PBE predicts that ordered LiTa<sub>0.5</sub>Nb<sub>0.5</sub>O<sub>3</sub> (R-3) (-0.75% strain applied along the [0001] axis) has a mean electron effective mass of 0.62 m_e. LDA gives AlBN<sub>2</sub> (P3m1) (biaxially strained by -2% in the (0001) plane) a mean electron effective mass of 0.49 m_e. r2SCAN predicts that ordered Sc<sub>0.5</sub>Ga<sub>0.5</sub>N (P3m1) has a mean electron effective mass of 0.23 m_e. rVV10 gives GeBi<sub>3</sub>InSe<sub>7</sub> (P3m1) (remark: doubtful) a mean electron effective mass of 0.16 m_e. PBE gives Li<sub>6</sub>PbO<sub>5</sub> (I4mm) a mean electron effective mass of 0.53 m_e. r2SCAN predicts that ordered Sn<sub>0.25</sub>Ge<sub>0.75</sub>Te (Cm) (biaxially strained by -1.5% in the (001) plane, cell otherwise fixed) has a mean electron effective mass of 0.18 m_e. PBEsol predicts that B<sub>2</sub>AlN<sub>3</sub> (Imm2) has a mean electron effective mass of 0.40 m_e. PBEsol gives Pb2ZrTiO6 (R3m) a mean electron effective mass of 1.19 m_e. r2SCAN predicts that Sc<sub>2</sub>AlN<sub>3</sub> (I-4m2) has a mean electron effective mass of 0.68 m_e. PBEsol+D3(BJ) predicts that sinoite (Si<sub>2</sub>N<sub>2</sub>O) (biaxially strained by -1.6% in the (001) plane) has a mean electron effective mass of 0.46 m_e. PBEsol gives a two-dimensional (2D) nanosheet of ordered In<sub>0.5</sub>Ga<sub>0.5</sub>S (-2% in-plane biaxial strain) (remark: doubtful) a mean electron effective mass of 0.23 m_e. GLLB-SC predicts that Cu4ClI3 (Cm) (at 2 GPa) has a mean electron effective mass of 0.24 m_e.